Calculated properties

compound; system; theory; remark; lower limit of log_10[R_uptake(Ru(0001))/R_uptake(HfO2)] at 350 °C; upper limit of log10 of the uptake rate on Ru(0001) over that on HfO2 at 350 °C
pristine Ru(0001) compared to a-HfO2 with a surface OH density of 6.7 per nm²; "initial uptake of HfI4 after the inhibitor acetylacetone (enol) (100 Pa; a full layer wherever it stays), precursor at 10 Pa"; transition-state theory on optB88-vdW//r²SCAN+rVV10 (no better than guessing on published processes); "r2SCAN+rVV10 missed its lab check on sticking probabilities; first steps on ideal surfaces, not a film's selectivity; one patch of a glass that a learned potential made; the limits are for a further step that takes 1 s or no time; this approach missed its lab check on selectivity; uptake on HfO2 is rough; uptake on Ru(0001) is rough"; 7.5; 8.6